Computed values

ordered PbSe$_{0.5}$Te$_{0.5}$ in R$\bar{3}$m by PET-OMAD-S (machine-learned potential) => shear modulus (Hill average) 20.31 GPa, Young's modulus (Hill average) 52.53 GPa, elastic constant C11 68.57 GPa, elastic constant C12 20.26 GPa, elastic constant C13 36.76 GPa, elastic constant C33 56.18 GPa
TiP-type ZrAs in P6$_3$/mmc, [11$\bar{2}$0], [0001] shear strain component = +1.8% by r²SCAN => electron-phonon coupling constant λ 0.251, electrons' mean free path at 300 K 7.580 nm
PdNiIn2 in Fm-3m by PET-OMAD-S (machine-learned potential) => shear modulus (Hill average) 32.79 GPa, Young's modulus (Hill average) 90.59 GPa, elastic constant C11 148.7 GPa, elastic constant C12 116.8 GPa, elastic constant C44 52.86 GPa, Poisson's ratio (Hill average) 0.382
CsAcTeSe in R3m, +0.5% uniaxial strain along [11-20] by HSE06 => theoretical smallest direct gap 3.075 eV
ordered Ge$_{0.2}$Si$_{0.8}$C in I$\bar{4}$ by r²SCAN => hole mass (harmonic mean over directions) 0.455 m_e, shear modulus (Hill average) 195.1 GPa, Young's modulus (Hill average) 451.5 GPa, elastic constant C11 440.8 GPa, elastic constant C12 88.17 GPa
Al$_2$YSc$_2$N$_5$ in R3m by PET-OMat-S+D3(BJ) (machine-learned potential) => volume 10.6 Å³/atom
Ag2CdVS2Te2 in Fmm2, No. 42 by PBEsol+SOC => density of states within about 0.2 eV of the Fermi level 0.385 states/eV per atom, largest spin moment on one atom 1.157 μB, largest orbital moment on one atom, in size 0.049 μB
CdKCsO$_2$ in C2/m by N12 => theoretical smallest direct gap 0.964 eV
ordered Sn$_{2.5}$Ge$_{1.5}$C in Cm by PBEsol => volume 22.7 Å³/atom
Al$_2$WVNb$_2$ in C2/m by MACE-MPA-0 (machine-learned potential) => highest zone-centre vibration of the computed cell 435.0 cm⁻¹, energy of mixing from NbVAl and NbWAl in the Imma structure -6.050 meV/atom
KFrF$_2$ in R$\bar{3}$m, -2.4% (0001) biaxial strain by HSE06 => theoretical smallest direct gap 7.138 eV
RuTiCN in P$\bar{3}$m1 by PBEsol => lowest optical phonon at the zone centre (negative if imaginary) -103.4 cm⁻¹
MgSrGe in Pnma, using the SrMgSi cell parameters by HSE06 => theoretical smallest direct gap 0.439 eV
TaRb$_2$Cl$_3$F in Immm by r²SCAN => volume 24.9 Å³/atom
NiMnCo$_2$B$_2$ in Fmm2, [001], [100] shear strain component = +2.25% by r2SCAN+rVV10 => density of states within about 0.2 eV of the Fermi level 0.298 states/eV per atom, spin polarisation near the Fermi level -27.29 %, largest spin moment on one atom 3.154 μB, energy relative to the unstrained cell 1.994 meV/atom, shear stress 3.173 GPa
TaLaCa$_2$O$_6$ in R$\bar{3}$, +1.6% biaxial (0001) strain at constant perpendicular cell length by vdW-DF-cx => theoretical smallest direct gap 3.849 eV